(110)-oriented Tl₂Ge₂O₇ surface in Fd3̄m, no. 227 by DFT-r2SCAN → VBM depth below vacuum 6.78 eV